DFT results

DFT (PBEsol) gives In2YCsBr5Cl in P1 a bulk modulus of 13 GPa.
MACE-MPA-0 (machine-learned potential) gives Sc3In2Al in P4/mmm an energy of formation of -0.44 eV per atom.
AM05 gives Zn3Au in Pm-3m (fixed AuNi3 cell) (remark: without LO-TO splitting) a top optical phonon of 282 cm⁻¹.
vdW-DF3-opt2 gives CoGe2 in Cmce (ε_biax = +3% in the (100) plane) a density of states within about 0.4 eV of the Fermi level of 0.515 states/eV per atom.
MS-B86bl predicts that Al3Ni4Pt2Ge3 in I4/mmm has a volume of 13.0 Å³ per atom.
DD-r²SCANH gives SnSe2 in I-42d (on the lattice of GeSe2) a calculated band gap of 2.31 eV. Experimentally, unstrained SnSe2 (phase not stated) has a band gap of 1.0 eV (indirect, bulk).
DFT (r2SCAN) gives Al2O3 in Cmc2_1 a longest distance from O to its first shell of neighbours of 1.800 Å.
DFT (r2SCAN) predicts that Pt5Hf in Cmmm (remark: without LO-TO splitting) has a top optical phonon of 172 cm⁻¹.
mBJ gives GaCdSbTe in R3m a hole mass (harmonic mean over directions) of 0.143 m_e.
hybrid DFT (HSE06) predicts that AlScSi2O7 in C2 has a calculated smallest direct gap of 6.674 eV.
DFT (r2SCAN) predicts that Ag2SrSe2 in P-3m1 has a hole mass (harmonic mean over directions) of 0.309 m_e.
DFT (r2SCAN) gives V in Fm-3m a density of states within about 0.2 eV of the Fermi level of 1.515 states/eV per atom, a mean Fermi velocity of 3.634 10⁵ m/s and an energy relative to the bcc structure of 237.4 meV/atom.